Within ωB97M-V//ωB97X-D3(BJ), gaseous Mo(vtms)(CO)5 (name: pentacarbonyl(vinyltrimethylsilane)molybdenum) (remark: not checked against measurements; far from the other functionals) is found to have an adiabatic ionization energy of 7.29 eV.
Within DD-RSH-CAM, Pd_Sb in antimonselite (Sb2Se3) (4c Wyckoff site, 5 Se neighbors, mean distance 2.84 Å) (remark: a charge may not be stable) is found to have a lowest stable charge of -3 e.
The etch step *GaF + *N + HF(g) + HF(g) → *GaF-F + *N-H + HF(g) (HF splitting its H-F bond over GaF and N, with a second HF as the proton's relay) on GaN(10-10) surface passivated with one fluorine atom on every top-layer gallium and one hydrogen atom on every top-layer nitrogen (simulation cell of 0.99 nm²) was studied in rev-vdW-DF2//r2SCAN+rVV10 (remark: not checked against measurements; a higher saddle may lie on the way; a lower path may exist; the molecule first splits at other atoms; the saddle covers only a later part of the step; the saddle covers only part of the step), where its reverse barrier (from an intermediate) equals 0.99 eV.
The reaction O-WF5* + HCOOH → O-WF4(O2CH)* + HF (co-reactant's ligand exchange; following O-H* + WF6 → O-WF5* + HF; the grafted W is bonded to one O of the surface) on α-cristobalite SiO2(101) slab with 4.9 single Si–OH groups per square nanometer of surface (in-plane supercell area of 1.63 nm²) was studied in rev-vdW-DF2//r2SCAN+rVV10 (remark: not checked against measurements), where its adsorption energy before reaction (negative if bound) equals -0.78 eV, its reaction energy (from the separated reactants to the separated products) equals 0.37 eV, its reaction energy (from the separated reactants to the separated products, at the best site found) equals 0.30 eV, its reaction energy (from the separated reactants to the adsorbed products, before desorption) equals -0.16 eV and its desorption energy of the gaseous product equals 0.53 eV.
Within PBEsol on HSE06 geometries, Ta_Ga in monoclinic Ga2O3 (charge +1, spin 1/2, on the Ga site with 6 O at a mean 2.00 Å, about Cs symmetry, nucleus: Ga with 6 O at 1.91 to 2.08 Å, 3.14 Å from the atom with the most spin, mean of 2 alike) (remark: sensitive to the k-mesh) is found to have a quadrupole coupling eQVzz/h of ⁶⁹Ga of 7.54 MHz and a net spin on the atom (in its Voronoi cell) of 0.025 electrons.
Within PBEsol, Ge diffusion along the symmetrical [1-10] tilt boundary (Σ = 3, (111) boundary plane) in face-centred cubic Cu (remark: the same calculation in r2SCAN missed its lab check) is found to have an energy of the substitutional Ge above the most stable state of Ge there of 0.00 eV and an energy of the pair of substitutional Ge and a vacancy on Cu sites above the most stable state of Ge there of 1.05 eV.
An F atom (bonded to Hf of the surface) of reacted CF2 (split into CF (on Hf and O) and F (on Hf)) on bare monoclinic HfO2(-111) (coverage 0.76 per nm²) was studied in HSE06 ΔSCF on r2SCAN+rVV10 geometries (remark: its lab check passed, but had no case like this; other products may be lower), where its core-level F 1s binding energy (from the vacuum level of the adsorbate-free surface, calibrated to one measured line) equals 688.86 eV.
Au_Ge in ordered GeSe0.75S0.25 (P-1, triclinic) (ordered alloy, Wyckoff position 2i with 1 S and 2 Se neighbors at an average distance of 2.53 Å) was studied in DD-RSH-CAM, where its distance from the Au atom to its nearest neighbour, S (charge 0) equals 2.36 Å, its displacement of the Au atom from the lattice site (charge 0) equals 0.84 Å, its distance from the Au atom to its nearest neighbour, S (charge -1) equals 2.43 Å, its displacement of the Au atom from the lattice site (charge -1) equals 0.84 Å, its distance from the Au atom to its nearest neighbour, Ge (charge -3) equals 2.54 Å and its displacement of the Au atom from the lattice site (charge -3) equals 0.35 Å.